When Mg₂CdTe₃ (space group Cc, no. 9) is calculated with r²SCAN with independent particles and G0W0's gap, the Abbe number is 13.2, the spread of the onset of absorption between polarisations is 0.03 eV, the electronic permittivity by independent particles is 5.27, the limiting solar efficiency of a film 30 nm thick is 0.507 % and the absorption coefficient at 589 nm is 0.00 per μm.
We ran DFT (PBEsol) on ZrTi2Ge (space group Cmcm) and found that its energy of formation is -0.61 eV/atom.
We ran Boltzmann equation in r²SCAN on CdFeO₄ (space group P2/c, no. 13) (remark: without scattering by spins) and found that its ratio of the lattice thermal conductivity in r2SCAN at 300 K in the best direction to that in the worst is 2.52, its lattice thermal conductivity in r2SCAN at 300 K in the worst direction is 1.92 W/(m K) and its mean lattice thermal conductivity at 300 K by the Boltzmann equation in r2SCAN is 3.10 W/(m K).
We ran DFT (r2SCAN) on ZnGa₂GeN₄ (space group Pmn2₁, no. 31) and found that its density is 6.07 g/cm³, its energy above competing phases is -1 meV/atom and its cohesive energy is 4.24 eV/atom.
When alpha-Li₃BO₃ is calculated with the Bethe-Salpeter equation (on r²SCAN's bands), the binding energy of the lowest singlet exciton by the Bethe-Salpeter equation is 1.469 eV, the height of the lowest singlet exciton above the lowest triplet is 201.6 meV, the best-polarised oscillator strength of the first bright exciton is 1.0 per nm³, the total oscillator strength of the first bright exciton is 0.32 per nm³, the separation of the lowest singlet from the first that isn't dark is 15 meV and the height of the first bright exciton above the lowest singlet is 752 meV.
We ran r²SCAN+rVV10 on La₅Bi₄Te (space group Immm, no. 71) and found that its net moment is 0.00 μB/atom.
We ran r²SCAN, with independent particles on Ti5Re4Cu (space group P4/mmm) and found that its film's extinction coefficient k at 365 nm is 2.79 and its film's refractive index n at 365 nm is 3.78.
We ran DFT (r2SCAN) on Sc₂CuSe (space group Cmcm, no. 63) and found that its shear modulus is 47 GPa and its Young's modulus is 119 GPa.
When RbAgHfTe₃ (space group P2₁/m, no. 11) is calculated with DFT (r2SCAN), the energy of formation is -0.93 eV/atom.
We ran DFT (r2SCAN) on NiV₄S₈ (space group C2/m, no. 12) and found that its density is 3.91 g/cm³, its energy above competing phases is 22 meV/atom and its cohesive energy is 4.64 eV/atom.
When Mg₄Se₃S (space group R3m, no. 160) is calculated with Boltzmann equation in r²SCAN+rVV10, the share of the lattice thermal conductivity that is tunnelling between modes at 300 K by the Boltzmann equation in r2SCAN is 1.03 %, the ratio of the best direction's lattice thermal conductivity to the worst's at 300 K by the Boltzmann equation in r2SCAN is 1.49, the lattice thermal conductivity in its worst direction at 300 K by the Boltzmann equation in r2SCAN is 12.16 W/(m K), the mean width of the phonons, as a share of their frequency, at 300 K by the Boltzmann equation in r2SCAN is 0.75 %, the mean lattice thermal conductivity at 300 K by the Boltzmann equation in r2SCAN is 16.16 W/(m K) and the mean lattice thermal conductivity in r2SCAN with dispersion forces at 300 K in grains of 20 nm is 4.21 W/(m K).
When InSbTe₃ (space group R3m, no. 160) is calculated with r²SCAN+rVV10, the density is 6.40 g/cm³, the energy above competing phases is 15 meV/atom and the cohesive energy is 2.85 eV/atom.
When the (112) surface of CuAu-ordered Ga2SbAs (space group P-4m2) is calculated with DFT (r2SCAN), the ionization energy is 4.85 eV.
We ran DFT (r2SCAN) on LiNb₂O₅ (space group P1̄, no. 2) (treated as non-magnetic) and found that its volume is 11.3 Å³/atom.
We ran PBE0 on Na₂TiNbSi₂O₈(PO₄) (space group Cc, no. 9) and found that its energy of formation is -2.73 eV/atom.
We ran r²SCAN+rVV10 on BaPtAs2 (space group Cmcm) and found that its volume is 23.1 Å³/atom.